Simulation summary

* bare (110) face of tungsten, reaction Mo(CO)6 → Mo(CO)5* + CO* at a full inhibitor layer of butylphosphonic acid (bound by BuPO3H2 → PC4H10O3* + ½ H2; 5.4 per nm²), less one molecule per cell,, lateral cell area: 1.48 nm²: optB88-vdW//r2SCAN+rVV10 (remark: not checked against measurements; a higher saddle may lie on the way; from a constrained structure, not a true saddle; the inhibitors move aside, over an unknown barrier; the reference layer relaxed to a lower form) energy of the transition state with respect to the separated reactants 2.30 eV, activation energy Ea referenced to the adsorbed state 3.00 eV, increase in TS energy caused by the inhibitor, relative to the uninhibited surface, each at its best site 6.80 eV